methylated amorphous SiO₂ as a model for SiOCH, with 2.8 Si–CH₃ nm⁻² and 1.4 OH nm⁻², reaction CoCp(CO)2 → Co(C5H5)(CO)* + CO (CoCp(CO)2 = dicarbonyl(cyclopentadienyl)cobalt) at a full inhibitor layer of acetic acid (bound by AcOH + OH* → C2H3O2* + H2O; 0.7 per nm²), supercell area 1.45 nm², p_gas = 10 Pa by transition-state theory on r²SCAN+rVV10 (remark: not checked against measurements; one patch of a glass that a learned potential made; the slab may have a lower form; with estimated vibrations) => Arrhenius activation energy of the reaction from the adsorbed state at 250 °C 2.11 eV, log10 of the attempt frequency for reaction from the adsorbed state in s⁻¹ at 250 °C 12.5, log10 of the rate constant from the adsorbed state in s⁻¹ at 250 °C -7.8, log10(k_−1/s⁻¹) for the reverse step at 250 °C 12.0, log10 of the fraction of impinging molecules that react at 250 °C -19.1
pristine W(110), WF6 adsorbed on a full inhibitor layer of acetic acid (bound by AcOH → C2H3O2* + ½ H2; 7.4 per nm²), supercell area 1.48 nm², p_gas = 10 Pa by transition-state theory on optB88-vdW//r²SCAN+rVV10 (remark: not checked against measurements; the adsorbed precursor is ionized, so this holds only at about one per cell; with estimated vibrations) => common logarithm of the fraction of sites occupied by the intact molecule at equilibrium at 400 °C, disregarding reactions -4.8
clean TiN(100), reaction Ru(acac)2(CO)2 → C12H13O6Ru* + H* (by C-H scission, with the H going to the surface's N; Ru(acac)2(CO)2 = bis(acetylacetonato)dicarbonylruthenium) at a full inhibitor layer of bis(dimethylamino)dimethylsilane (bound by SiMe2(NMe2)2 → SiC4H12N* + C2H6N*; 1.1 per nm²), supercell area 1.78 nm², p_gas = 10 Pa by transition-state theory on r²SCAN+rVV10 (remark: not checked against measurements; the product can fall back, so it assumes a further step that takes 1 s; with estimated vibrations) => log10 of the net rate per site in s⁻¹ at 150 °C, ignoring competing reactions -19.8, log10 of the net rate per site in s⁻¹ at 250 °C, ignoring competing reactions -19.6, log10 of the net rate per site in s⁻¹ at 350 °C, ignoring competing reactions -19.4
aminated monoclinic HfO2(001), with 3.8 bridging NH2 and 3.8 bridging OH per nm², reaction O-H* + HfCl4 → O-HfCl3* + HCl at a full inhibitor layer of aniline (bound by aniline + NH2* → C6H6N* + NH3; 3.8 per nm²), less one molecule per cell,, 1.06 nm² cell, gas at 10 Pa by transition-state theory on HSE06-D3(BJ)//r²SCAN+rVV10 (remark: not checked against measurements; from a constrained structure, not a true saddle; the products lie above the transition state; the slab has a lower form; with estimated vibrations) => log10 of the net rate per site in s⁻¹ at 150 °C, ignoring competing reactions -0.2, log10 of the net rate per site in s⁻¹ at 250 °C, ignoring competing reactions 2.5, log10 of the net rate per site in s⁻¹ at 350 °C, ignoring competing reactions 3.9